β-Si3N4(10-10) with 4.5 NH2 and 4.5 NH per nm², etch step (*N)3SiF + HCl(g) → (*N)2SiClF + *NH (HCl breaking the Si-N back bond), 1.32 nm² cell
functional: HSE06-D3(BJ)//r2SCAN+rVV10
remark: r2SCAN+rVV10 missed its lab check on barriers; a higher saddle may lie on the way
transition state energy ETS referenced to the free reactants: 0.85 eV
reverse barrier height: 0.38 eV

amorphous HfAl2O5, reaction Hf-O + NH3 → Hf-NH2 + H-O of one molecule with one Hf-O bond, at one 1.95 Å bond picked for a low transition state, with the attacked Hf bonded to 6 O, and the leaving O to 1 Al and 1 Hf at an angle of 161° to the bond
functional: PBE0-D3(BJ) on r2SCAN+rVV10 geometries
remark: barely checked against measurements; a learned potential made the glass; other bonds change too; probably about 0.2 eV too low, to judge by coupled cluster on molecules; the search is unsure in glasses with a metal; the attacked bond doesn't fully break; includes a lasting rearrangement of the glass
saddle-point energy (isolated molecule + pristine glass taken as zero): 0.81 eV

non-crystalline Si4O5N2, reaction Si-O + HCl → Si-Cl + H-O of one molecule with one Si-O bond, a single typical 1.62 Å bond between the attacked Si (bound to 3 O, 1 N) and the leaving O (bound to 2 Si, bond angle 124°)
functional: r2SCAN+rVV10
remark: barely checked against measurements; a learned potential made the glass; probably about 0.2 eV too low, to judge by coupled cluster on molecules; the attacked bond doesn't fully break
saddle-point energy (isolated molecule + pristine glass taken as zero): 1.69 eV
ΔE‡ relative to the molecule's lowest minimum beside the bond: 1.80 eV

boron-doped amorphous silica (4 B per 15 Si, Si30B8O72 supercell), reaction B-O + HCl → B-Cl + H-O of one molecule with one B-O bond, for cleavage of one typical 1.36 Å bond between the B under attack (bound to 3 O) and the departing O (bound to 1 B and 1 Si, bond angle 143°)
functional: r2SCAN+rVV10
remark: barely checked against measurements; the glass is a bond-switching model; probably about 0.2 eV too low, to judge by coupled cluster on molecules; the highest of 2 saddles
saddle-point energy (isolated molecule + pristine glass taken as zero): 0.94 eV
ΔE‡ relative to the molecule's lowest minimum beside the bond: 1.07 eV

α-SiO2 (quartz) (10-10) with 7.6 vicinal Si–OH per nm², etch step (*O)3Si(OH) + HF(g) + NH3(g) → (*O)3SiF + H2O(g) + NH3(g) (HF replacing OH, with NH3 as the proton's relay), in-plane cell area of 1.31 nm²
functional: HSE06-D3(BJ)//r2SCAN+rVV10 with a ωB97M-V cluster correction
remark: r2SCAN+rVV10 missed its lab check on barriers; a higher saddle may lie on the way; the saddle covers only a later part of the step
transition state energy ETS referenced to the free reactants: -0.41 eV

non-crystalline La2Si2O7, reaction Si-O + HF → Si-F + H-O of one molecule with one Si-O bond, one typical site, d(Si–O) = 1.61 Å, ∠Si–O–X = 94°, 96° and 145° to this bond, attacked Si coordination 4 O, leaving O coordination 1 Si + 3 La
functional: rev-vdW-DF2 on r2SCAN+rVV10 geometries
remark: barely checked against measurements; a learned potential made the glass; other bonds change too; probably about 0.2 eV too low, to judge by coupled cluster on molecules; the search is unsure in glasses with a metal; the attacked bond doesn't fully break
saddle-point energy (isolated molecule + pristine glass taken as zero): 0.76 eV

fluorinated bixbyite In2O3(111), with 3.4 F per nm², ligand transfer F* + Zn(CH3)2 → CH3* + ZnF(CH3), which hands CH3 to a top In atom (originally bonded to 3 O and 3 F), 1.78 nm² cell
functional: HSE06-D3(BJ)//r2SCAN+rVV10
remark: r2SCAN+rVV10 missed its lab check on barriers; a higher saddle may lie on the way; the barrier may be largely the molecule's release from another site
apparent activation barrier relative to the separated reactants: 0.21 eV
transition-state energy relative to the adsorbed products: 0.92 eV

H-terminated InN(0001)-(2×2) with N adatoms, reaction NH2(g) + H* → NH3(g) (abstraction by a radical) at a surface N adatom, surface supercell of 1.30 nm²
functional: HSE06-D3(BJ)//r2SCAN+rVV10
remark: r2SCAN+rVV10 missed its lab check on barriers
relative energy of the transition state (zero = separated reactants): -0.92 eV
energy barrier of the reverse surface reaction, from adsorbed products: 0.04 eV

amorphous Ta3N5, reaction Ta-N + H2 → Ta-H + H-N of one molecule with one Ta-N bond, at one 2.18 Å bond picked as typical, with the attacked Ta bonded to 6 N, and the leaving N to 3 Ta at angles of 92° and 95° to the bond
functional: PBE0-D3(BJ) on r2SCAN+rVV10 geometries
remark: barely checked against measurements; a learned potential made the glass; probably about 0.2 eV too low, to judge by coupled cluster on molecules; the search is unsure in glasses with a metal; the attacked bond doesn't fully break
saddle-point energy (isolated molecule + pristine glass taken as zero): 1.87 eV

non-crystalline Na2Si2O5, reaction Na-O + NH3 → Na-NH2 + H-O of one molecule with one Na-O bond, site-averaged over 3 representative bonds
functional: PBE0-D3(BJ) on r2SCAN+rVV10 geometries
remark: barely checked against measurements; a learned potential made the glass; probably about 0.2 eV too low, to judge by coupled cluster on molecules; the search is unsure in glasses with a metal; many such bonds gave no path; at some sites the attacked bond doesn't fully break; a higher saddle may lie on the way; at some sites it includes a lasting rearrangement of the glass
saddle-point energy (isolated molecule + pristine glass taken as zero): 1.73 eV

non-crystalline ZrO2, reaction Zr-O + H2S → Zr-SH + H-O of one molecule with one Zr-O bond, site-averaged over 2 representative bonds
functional: rev-vdW-DF2 on r2SCAN+rVV10 geometries
remark: barely checked against measurements; a learned potential made the glass; probably about 0.2 eV too low, to judge by coupled cluster on molecules; the search is unsure in glasses with a metal; many such bonds gave no path; the molecule may have easier ways to react; at some sites the attacked bond doesn't fully break; at some sites a higher saddle may lie on the way
saddle-point energy (isolated molecule + pristine glass taken as zero): 3.40 eV

borophosphosilicate glass with three B and two P to 14 Si (modelled as Si28B6P4O75), reaction B-O + CH3OH → B-OCH3 + H-O of one molecule with one B-O bond, at one 1.36 Å bond picked as typical, with the attacked B bonded to 3 O, and the leaving O to 1 B and 1 Si at an angle of 124° to the bond
functional: rev-vdW-DF2 on r2SCAN+rVV10 geometries
remark: barely checked against measurements; the glass is a bond-switching model; probably about 0.2 eV too low, to judge by coupled cluster on molecules
saddle-point energy (isolated molecule + pristine glass taken as zero): 1.21 eV
ΔE‡ relative to the molecule's lowest minimum beside the bond: 1.80 eV

Si32C16O48H32 model of organosilicate glass (SiCOH) in which one bridge in four is CH2, reaction Si-O + CH3OH → Si-OCH3 + H-O of one molecule with one Si-O bond, scission of one 1.64 Å bond chosen for its low-lying transition state, with 3 O and 1 C around the attacked silicon and 2 Si subtending 131° at the leaving oxygen
functional: r2SCAN on r2SCAN+rVV10 geometries
remark: barely checked against measurements; the glass is a bond-switching model; probably about 0.2 eV too low, to judge by coupled cluster on molecules; the highest of 2 saddles
saddle-point energy (isolated molecule + pristine glass taken as zero): 1.16 eV
ΔE‡ relative to the molecule's lowest minimum beside the bond: 1.47 eV

non-crystalline As2Se3, reaction As-As + HF → As-F + H-As of one molecule with one As-As bond, one bond, 2.57 Å, low-TS site, attacked As: 2 Se, 1 As, leaving As: 2 Se, 1 As, at 93° and 104° to the bond
functional: r2SCAN on r2SCAN+rVV10 geometries
remark: barely checked against measurements; a learned potential made the glass; other bonds change too; probably about 0.2 eV too low, to judge by coupled cluster on molecules; the highest of 2 saddles
saddle-point energy (isolated molecule + pristine glass taken as zero): 1.01 eV
ΔE‡ relative to the molecule's lowest minimum beside the bond: 1.21 eV

OSG network (SiCOH) of composition Si30C10O55H30 with a third as many CH3 groups as silicon atoms, reaction Si-CH3 + CH3OH → Si-OCH3 + CH4 of one molecule with one Si-CH3 bond, scissile bond of 1.83 Å chosen to give a low-energy transition structure, attacked Si center bearing 3 O and 1 C, departing C bearing 3 H and 1 Si, angled 108°, 112° and 113° from that bond
functional: PBE0-D3(BJ) on r2SCAN+rVV10 geometries
remark: barely checked against measurements; the glass is a bond-switching model; probably about 0.2 eV too low, to judge by coupled cluster on molecules
saddle-point energy (isolated molecule + pristine glass taken as zero): 1.49 eV
ΔE‡ relative to the molecule's lowest minimum beside the bond: 1.96 eV

non-crystalline Y2Si2O7, reaction Si-O + NH3 → Si-NH2 + H-O of one molecule with one Si-O bond, for one 1.61 Å Si–O bond chosen for a low-energy transition state, attacked Si bonded to 4 O, leaving O bonded to 1 Si and 2 Y at 88° and 141° to that bond
functional: r2SCAN+rVV10
remark: barely checked against measurements; a learned potential made the glass; other bonds change too; probably about 0.2 eV too low, to judge by coupled cluster on molecules; the search is unsure in glasses with a metal; the highest of 2 saddles; the attacked bond doesn't fully break
saddle-point energy (isolated molecule + pristine glass taken as zero): 0.35 eV

(111)-oriented Si surface capped with H atoms, reaction Cl(g) + H* → HCl(g) (abstraction by a radical) at a surface Si atom, simulation cell of area 1.15 nm²
functional: HSE06-D3(BJ)//r2SCAN+rVV10 with a ωB97M-V cluster correction
remark: r2SCAN+rVV10 missed its lab check on barriers; a lower path may exist; a state is metallic, and so sensitive to the k-mesh; its electronic state is in doubt; other bonds change too
transition state energy ETS referenced to the non-interacting reactants: -0.49 eV
reverse energy barrier from the product state before desorption: 0.66 eV

amorphous GeS2, reaction S-S + NH3 → S-NH2 + H-S of one molecule with one S-S bond, at one 2.06 Å bond picked as typical, with the attacked S bonded to 1 S and 1 Ge, and the leaving S to 1 S and 1 Ge at an angle of 94° to the bond
functional: r2SCAN+rVV10
remark: barely checked against measurements; a learned potential made the glass; probably about 0.2 eV too low, to judge by coupled cluster on molecules; the highest of 2 saddles; includes a lasting rearrangement of the glass
saddle-point energy (isolated molecule + pristine glass taken as zero): 1.81 eV

amorphous H12Si108 (a-Si:H, 10 at.% H), reaction Si-Si + H2S → Si-SH + H-Si of one molecule with one Si-Si bond, at one 2.35 Å bond selected for its low-energy transition state, attacked Si coordinated to 4 Si, leaving Si to 4 Si at 99°, 104° and 119° to that bond
functional: PBE0-D3(BJ) on r2SCAN+rVV10 geometries
remark: barely checked against measurements; a learned potential made the glass; some cells of the glass have a lower form; probably about 0.2 eV too low, to judge by coupled cluster on molecules; the highest of 2 saddles
saddle-point energy (isolated molecule + pristine glass taken as zero): 0.21 eV

non-crystalline LaAlO3, reaction La-O + H2 → La-H + H-O of one molecule with one La-O bond, one reaction site selected for a low transition state, bond length 2.4 Å, 7 O on the attacked La, 1 Al and 2 La on the leaving O, angles to that bond at O of 102° and 125°
functional: r2SCAN on r2SCAN+rVV10 geometries
remark: barely checked against measurements; a learned potential made the glass; probably about 0.2 eV too low, to judge by coupled cluster on molecules; the search is unsure in glasses with a metal
saddle-point energy (isolated molecule + pristine glass taken as zero): 0.51 eV
ΔE‡ relative to the molecule's lowest minimum beside the bond: 0.11 eV

amorphous GeSe2, reaction Ge-Se + NH3 → Ge-NH2 + H-Se of one molecule with one Ge-Se bond, at one 2.38 Å bond picked as typical, with the attacked Ge bonded to 4 Se, and the leaving Se to 2 Ge at an angle of 80° to the bond
functional: rev-vdW-DF2 on r2SCAN+rVV10 geometries
remark: barely checked against measurements; a learned potential made the glass; probably about 0.2 eV too low, to judge by coupled cluster on molecules; a higher saddle may lie on the way
saddle-point energy (isolated molecule + pristine glass taken as zero): 0.99 eV
ΔE‡ relative to the molecule's lowest minimum beside the bond: 1.50 eV

amorphous InGaZnO4, reaction Zn-O + NH3 → Zn-NH2 + H-O of one molecule with one Zn-O bond, at one 1.97 Å bond picked as typical, with the attacked Zn bonded to 5 O, and the leaving O to 1 Zn and 3 In at angles of 92°, 115° and 139° to the bond
functional: rev-vdW-DF2 on r2SCAN+rVV10 geometries
remark: barely checked against measurements; a learned potential made the glass; other bonds change too; probably about 0.2 eV too low, to judge by coupled cluster on molecules; the search is unsure in glasses with a metal; the attacked bond doesn't fully break
saddle-point energy (isolated molecule + pristine glass taken as zero): 1.97 eV

amorphous MgSiO3, reaction Mg-O + NH3 → Mg-NH2 + H-O of one molecule with one Mg-O bond, at one 1.96 Å bond picked as typical, with the attacked Mg bonded to 4 O, and the leaving O to 1 Si and 3 Mg at angles of 90°, 95° and 156° to the bond
functional: PBE0-D3(BJ) on r2SCAN+rVV10 geometries
remark: barely checked against measurements; a learned potential made the glass; other bonds change too; probably about 0.2 eV too low, to judge by coupled cluster on molecules; the search is unsure in glasses with a metal; the attacked bond doesn't fully break
saddle-point energy (isolated molecule + pristine glass taken as zero): 2.07 eV
ΔE‡ relative to the molecule's lowest minimum beside the bond: 1.43 eV

non-crystalline ZnSnO3, reaction Sn-O + NH3 → Sn-NH2 + H-O of one molecule with one Sn-O bond, site-averaged over 3 representative bonds
functional: r2SCAN on r2SCAN+rVV10 geometries
remark: barely checked against measurements; a learned potential made the glass; probably about 0.2 eV too low, to judge by coupled cluster on molecules; the search is unsure in glasses with a metal; at some sites the attacked bond doesn't fully break; a higher saddle may lie on the way; at some sites the energy may include a settling of the glass; at some sites it includes a lasting rearrangement of the glass
saddle-point energy (isolated molecule + pristine glass taken as zero): 2.66 eV

amorphous phosphosilicate with a 1:8 phosphorus-to-silicon atom ratio (represented by Si32P4O74), reaction Si-O + CH3OH → Si-OCH3 + H-O of one molecule with one Si-O bond, for one representative 1.62 Å Si–O bond, attacked Si coordinated by 4 O, leaving O by 2 Si, Si–O–Si angle 131°
functional: rev-vdW-DF2 on r2SCAN+rVV10 geometries
remark: barely checked against measurements; the glass is a bond-switching model; probably about 0.2 eV too low, to judge by coupled cluster on molecules
saddle-point energy (isolated molecule + pristine glass taken as zero): 1.87 eV
ΔE‡ relative to the molecule's lowest minimum beside the bond: 2.02 eV

amorphous SiOC (9 at.% C, no H, modeled as Si42C10O64), reaction Si-O + HBr → Si-Br + H-O of one molecule with one Si-O bond, site-averaged over 3 representative bonds
functional: r2SCAN+rVV10
remark: barely checked against measurements; the glass is a bond-switching model; probably about 0.2 eV too low, to judge by coupled cluster on molecules; at some sites the attacked bond doesn't fully break
saddle-point energy (isolated molecule + pristine glass taken as zero): 1.87 eV
ΔE‡ relative to the molecule's lowest minimum beside the bond: 2.31 eV

F-terminated Ge(100)-(2×1), one F per dimer atom, etch step (*Ge)GeF3 + Br(g) → *Ge• + GeBrF3(g) (Br• breaking the last Ge-Ge back bond; once the site has reacted with 2 F2), cell area 1.28 nm²
functional: HSE06-D3(BJ)//r2SCAN+rVV10
remark: this method missed its lab check on barriers; a barrierless path may exist; any barrier to the etchant's arrival is left out; its electronic state is in doubt; semilocal DFT tends to lower or remove radicals' barriers; the saddle covers only a later part of the step; without the halogen atom's spin-orbit coupling
apparent activation barrier relative to the separated reactants: -1.21 eV

a-SiOCN (11 at.% H, Si40O40N18C10H14 supercell), reaction Si-C + H2S → Si-SH + H-C of one molecule with one Si-C bond, one typical site, d(Si–C) = 1.86 Å, ∠Si–C–X = 109°, 110° and 112° to this bond, attacked Si coordination 2 O + 1 N + 1 C, leaving C coordination 2 H + 2 Si
functional: r2SCAN+rVV10
remark: barely checked against measurements; the glass is a bond-switching model; probably about 0.2 eV too low, to judge by coupled cluster on molecules
saddle-point energy (isolated molecule + pristine glass taken as zero): 2.56 eV
ΔE‡ relative to the molecule's lowest minimum beside the bond: 3.20 eV

NiO(100) at zero adsorbate coverage, ligand transfer O* + SOCl2 → O-SOCl* + Cl*, which hands Cl to a top Ni atom (originally bonded to 5 O), cell area 1.38 nm²
functional: r2SCAN+rVV10
remark: not checked against measurements; a higher saddle may lie on the way; the saddle covers only a later part of the step; the saddle may be that of another motion
apparent activation barrier relative to the separated reactants: -1.33 eV

hydroxylated m-HfO2(-111) surface with 2.3 nm⁻² terminal and 2.3 nm⁻² bridging OH, reaction O-H* + BCl3 → O-BCl2* + HCl (first ligand exchange), simulation cell of area 1.31 nm²
functional: rev-vdW-DF2//r2SCAN+rVV10
remark: r2SCAN+rVV10 missed its lab check on barriers; a higher saddle may lie on the way; the saddle may be that of another motion
transition state energy ETS referenced to the non-interacting reactants: -1.34 eV
reverse activation energy from an intermediate: 0.36 eV

non-crystalline ZrSiO4, reaction Si-O + H2 → Si-H + H-O of one molecule with one Si-O bond, lowest value found among bonds of this type
functional: rev-vdW-DF2 on r2SCAN+rVV10 geometries
remark: barely checked against measurements; a learned potential made the glass; probably about 0.2 eV too low, to judge by coupled cluster on molecules; the search is unsure in glasses with a metal; the attacked bond doesn't fully break
saddle-point energy (isolated molecule + pristine glass taken as zero): 1.36 eV

non-crystalline Hf2Si2O5N2, reaction Si-N + H2 → Si-H + H-N of one molecule with one Si-N bond, for one typical Si–N bond of length 1.69 Å, Si bound to 2 O and 2 N, departing N bound to 3 Si, Si–N–Si angles of 120° and 151° to this bond
functional: r2SCAN on r2SCAN+rVV10 geometries
remark: barely checked against measurements; a learned potential made the glass; other bonds change too; probably about 0.2 eV too low, to judge by coupled cluster on molecules; the search is unsure in glasses with a metal; the attacked bond doesn't fully break
saddle-point energy (isolated molecule + pristine glass taken as zero): 2.77 eV
ΔE‡ relative to the molecule's lowest minimum beside the bond: 2.94 eV